1. Ir3Rh5 [Pmm2]: BLYP density of states N(E) averaged over approximately EF ± 0.4 eV 1.204 states/eV per atom
2. tetragonal Zn2In3 [P4/mbm, No. 127], (101)-oriented surface, 12.6 Å film: HISS calculated E_gap 0.00 eV
3. trigonal La2Pt3PdSn2 [P3m1, No. 156], (11-20)-oriented surface, 9.2 Å film: PBEsol density of states N(E) averaged over approximately EF ± 0.2 eV 0.567 states/eV per atom
4. trigonal Sr2CdO3 [P-3m1, No. 164], (10-10)-oriented surface, 12.3 Å film: HSE06 calculated E_gap 2.63 eV
5. orthorhombic Ba2Au4ZnGa3 [C222, No. 21], Pb replacing Ga (4-fold site), 1 in 9: optPBE-vdW density of states N(E) averaged over approximately EF ± 0.4 eV 0.510 states/eV per atom
6. rhombohedral Ba2SrRuO6 [R-3, No. 148]: LDA (remark: not the ground state) density of states N(E) averaged over approximately EF ± 0.4 eV 0.509 states/eV per atom, spin polarization near the Fermi level 35.08 %, largest single-site spin moment (m_max) 0.930 μ_B
7. L10 VIr, Mg replacing vanadium, 1 in 16: r²SCAN+D3(BJ)-ATM substitution energy E_sub 0.69 eV
8. tetragonal Ag2CuSnTe4 [I-42m, No. 121], (100)-oriented surface, 9.2 Å film: HISS density of states N(E) averaged over approximately EF ± 0.2 eV 0.295 states/eV per atom
9. TiTaSn, film with its surfaces parallel to the (001) planes, about 7 Å thick, with Sb for the outermost Sn: HSE06 density of states N(E) averaged over approximately EF ± 0.2 eV 0.431 states/eV per atom
10. cubic ZrNiCuZn [F-43m, No. 216]: PBEsol density of states N(E) averaged over approximately EF ± 0.4 eV 0.685 states/eV per atom
11. monoclinic TiHf2TaSe8 [C2/m, No. 12], Te replacing Se (next to 1 Hf and 2 Ta), 1 in 24: r²SCAN+D3(BJ)+SOC (remark: doubtful: it includes the strain energy of another functional's geometry) substitution energy E_sub 0.84 eV
12. orthorhombic Ta11Nb [Cmmm, No. 65], (010)-oriented surface, 20.9 Å film: PBEsol workfunction 4.86 eV
13. trigonal Sc3Ru2Ir [P-3m1, No. 164]: r²SCAN heat of formation -0.80 eV per atom
14. triclinic ordered Ta0.5Nb0.5As1.75P0.25 [P1, No. 1]: PBEsol polycrystalline transverse sound velocity 3.431 km s⁻¹, θD^el 436.0 K
15. ZnTe [R-3m]: HSE06+D3 calculated E_gap 1.62 eV [observed: ZnTe (sphalerite, F-43m): band gap = 2.2 eV]
16. orthorhombic Sr2MgBi2 [Cmc2_1, No. 36]: LDA electron band mass 0.04 mₑ
17. cubic Mn3CoSi [P2_13, No. 198], (001)-oriented surface, 6.0 Å film: r²SCAN (remark: doubtful) workfunction 3.90 eV
18. Mo15Co [Pm-3m], neutral Mo vacancy (site 1 of 4), 32-atom cell, Mo-rich: PBEsol energy of formation 2.90 eV
19. Sn3As2S6 [P-3], (10-11) surface, 4.4 Å film: HISS calculated E_gap 1.29 eV
20. TiMoC2 [R-3m]: PET-OMat-S (machine-learned potential) volume per atom 10.2 Å3/atom
21. CaAgF4 [C2/c], neutral Ag vacancy, 24-atom cell, from the pure elements: PBEsol+D3(BJ) energy of formation 2.54 eV
22. TaWS2Se2, neutral S vacancy (next to 2 Ta and 1 W) in a sheet, 36-atom cell: r²SCAN vertical distance between the top and bottom atoms 3.478 Å, average nearest-neighbor outward relaxation at the defect site -0.090 Å, maximum host-atom displacement 0.192 Å
23. orthorhombic AlVO4 [Pnc2, No. 30], neutral O vacancy defect (next to 1 Al and 1 V), 24-atom cell, from the pure elements: HSE06 energy of formation 3.14 eV
24. monoclinic Y4BiAs2Se [P2/m, No. 10], Lu replacing Y (next to 3 As, 2 Bi and 1 Se), 1 in 16: rev-vdW-DF2 density of states N(E) averaged over approximately EF ± 0.4 eV 0.274 states/eV per atom